DFT results

α-Al2O3 (R-3c, rhombohedral), Cu–C complex (Cu_i–C_O), charge 0, spin 1/2, about C1 symmetry, nucleus: O with 4 Al at 1.92 to 2.07 Å and 1 Cu at 2.05 Å, 2.05 Å from the atom with the most spin by r2SCAN on HSE06 geometries -> quadrupole coupling eQVzz/h of ¹⁷O 1.73 MHz, net spin on the atom (in its Voronoi cell) 0.044 electrons
monoclinic HfO2, Zr–C complex (Zr_Hf–C_O), charge +1, spin 1/2, on the O site with 3 Hf at a mean 2.08 Å, about C1 symmetry, nucleus: O with 2 Hf at 2.04 to 2.13 Å and 1 Zr at 2.10 Å, 2.74 Å from the atom with the most spin by r2SCAN on HSE06 geometries -> quadrupole coupling eQVzz/h of ¹⁷O 0.46 MHz, net spin on the atom (in its Voronoi cell) 0.032 electrons
m-ZrO2, Nb–F complex (Nb_Zr–F_O), charge 0, spin 1, on the O site with 3 Zr at a mean 2.09 Å, about C1 symmetry, nucleus: O with 2 Zr at 2.04 to 2.07 Å and 1 Nb at 2.13 Å, 2.13 Å from the atom with the most spin by r2SCAN on HSE06 geometries -> quadrupole coupling eQVzz/h of ¹⁷O 0.58 MHz, net spin on the atom (in its Voronoi cell) 0.034 electrons